Computed values

| crystal | space group | system | method | calculated E_gap [eV] |
|---|---|---|---|---|
| CaAl2O4 | P21/m | +1.6% biaxial strain in the (001) plane | HSE06 | 6.90 |